First-principles data

compound  space group  system  method  mean outward shift of the defect site's first shell of neighbours [Å]  largest shift of a host atom [Å]
WTaS$_{3}$Se  P3m1  neutral antisite sulfur on the tungsten sublattice, 24-atom host supercell  r2SCAN+D3(BJ)  0.084  0.159
zinc-blende SnC  -  neutral tin-site vacancy, 32-atom host supercell  LDA  0.180  0.180
TiTaNbO$_{6}$  C2/m  neutral antisite niobium on the tantalum sublattice (site 1 of 2), 36-atom host supercell  PBEsol  0.009  0.070
In$_{4}$Ga$_{3}$P$_{6}$As  Cm  neutral phosphorus-site vacancy (site 2 of 6), 28-atom host supercell  r²SCAN  -0.163  0.457
2H-LiNbS$_{2}$  P6$_{3}$/mmc  neutral antisite lithium on the niobium sublattice, 32-atom host supercell  PBE  0.016  0.078
α-quartz GeO2  P3121  neutral Ge vacancy, 27-atom cell  PBEsol  -0.207  0.624
Ta3TiC4  Cmmm  neutral Ti vacancy, 32-atom cell  r²SCAN  0.066  0.130
alpha-TiNBr  Pmmn  neutral Ti vacancy, 24-atom cell  PBE+D3(BJ)  0.112  0.204